Computed values

According to r2SCAN+rVV10, the band of the scissor of NH2 bonded to Si (one mode per cell) at the reacting site before the step N-HfCl3* + NH3 → N-HfCl2(NH2)* + HCl (earlier: HfCl4 binds at N-H and loses Cl as HCl) on (0001) face of beta-Si<sub>3</sub>N<sub>4</sub> carrying 6.0 NH<sub>2</sub> sites and 6.0 NH sites per nm² (1.5 nm² cell) (remark: such values missed their lab check in r2SCAN+rVV10) has a harmonic wavenumber of 1555 cm-1 and a harmonic wavenumber with D in place of H of 1171 cm-1.
At the r2SCAN+rVV10 level, the band of the Si-Si stretch of Si bonded to three C and Si (mixed with the motion of the slab's own bonds; one mode per cell) at the reacting site after the step Si-H* + SiMe3Cl → Si-SiMe3* + HCl on Si(100)-(2×1), with one H on each dimer atom (1.2 nm² cell) (remark: the product may have lower forms; less sure, as it couples to atoms that were held) shows a harmonic wavenumber of 441 cm-1 and a harmonic wavenumber with D in place of H of 429 cm-1.
According to HSE06 at r2SCAN's lattice, the (Sr<sub>Hf</sub> + Si<sub>Hf</sub>) complex in m-HfO<sub>2</sub> (charge -2, C1 symmetry, local vibrational mode: the 3rd highest of 3) (remark: its lab check passed, but had no case like this; may lie within the host's longitudinal optical band) has a harmonic wavenumber of 844 cm-1.
At the r2SCAN+rVV10 level, the band of the O-H stretch of weakly hydrogen-bonded OH bonded to Si (one mode per cell) at the reacting site after the step O-MoCl4* + H2O → O-MoCl3(OH)* + HCl (earlier: MoCl5 binds at O-H and loses Cl as HCl) on hydroxylated α-cristobalite SiO<sub>2</sub>(101) (single silanols, 4.9 OH/nm²) (1.6 nm² cell) (remark: such values missed their lab check in r2SCAN+rVV10; the product may have lower forms) shows a harmonic wavenumber of 3582 cm-1 and a harmonic wavenumber with D in place of H of 2607 cm-1.
According to r²SCAN, interstitial C next to interstitial C in 4H-SiC (P63mc) (4H polytype, charge 0, Cs symmetry, local vibrational mode: the 2nd highest of 7, shared by the defect's C and C) has a harmonic wavenumber of 1380 cm-1, a harmonic wavenumber (¹³C in place of ¹²C at both of the defect's C) of 1335 cm-1 and a harmonic wavenumber (¹³C in place of ¹²C at a C 1.42 Å from the defect's C) of 1375 cm-1.
According to GGA-PBEsol, the band of the O-H stretch of OH bonded to Mo (one mode per cell) at the reacting site after the step O-MoF5* + H2O → O-MoF4(OH)* + HF (earlier: MoF6 binds at O-H and loses F as HF) on surface-hydroxylated α-Al<sub>2</sub>O<sub>3</sub>(0001) with bridge-bonded OH at an areal density of 15.3 nm⁻² (1.4 nm² cell) (remark: such values missed their lab check in r2SCAN+rVV10; the product may have lower forms) has a harmonic wavenumber of 3656 cm-1.
At the r²SCAN level, the (H<sub>i</sub> + Si<sub>C</sub>) complex in C (Fd-3m) (charge +1, C1 symmetry, local vibrational mode: the 2nd highest of 2) shows a harmonic wavenumber of 1683 cm-1, a harmonic wavenumber (96-site cell, one k-point) of 1742 cm-1 and a harmonic wavenumber (D in place of the defect's H) of 1431 cm-1.